Calculated properties

compound  space group  system  theory  remark  ΔEf [eV]
Ga2Ag3Sr  P-1  neutral C(i), 24-atom simulation cell, with respect to the elemental phases  vdW-DF-cx  doubtful: it includes the strain energy of another functional's geometry  2.8
PtCs2SSe  Imm2  neutral V(Pt), 35-atom simulation cell, with respect to the elemental phases  r²SCAN+D3(BJ)  doubtful: it includes the strain energy of another functional's geometry  2.6